DFT (r2SCAN) run on AgAu4Bi (F-43m, no. 216) finished: volume = 20.2 Å³ per atom